Within r²SCAN+U, AgVP2O7 in P21/c is found to have a net magnetic moment μ of 0.18 Bohr magnetons per atom.
Cs₂BaV₃F₁₂ in C2/m was studied in r²SCAN+U, where its net magnetic moment μ equals 0.39 Bohr magnetons per atom.
V₂FeRuSb₂ in Pm was studied in r²SCAN, where its net magnetic moment μ equals 0.00 Bohr magnetons per atom.
Y₅Zn₂Te in I4/mcm was studied in r²SCAN, where its net magnetic moment μ equals 0.16 Bohr magnetons per atom.
Within r²SCAN, Y₅Co₂ in C2/c is found to have a net magnetic moment μ of 0.00 Bohr magnetons per atom.
Within r²SCAN, Mo₂NiPd₆ in Fmmm is found to have a net magnetic moment μ of 0.13 Bohr magnetons per atom.
Within r²SCAN+U, SrMgV(PO₄)₂ in P-1 is found to have a net magnetic moment μ of 0.00 Bohr magnetons per atom.
ScMg₄Zn₅ in P4/mmm was studied in r²SCAN, where its net magnetic moment μ equals 0.04 Bohr magnetons per atom.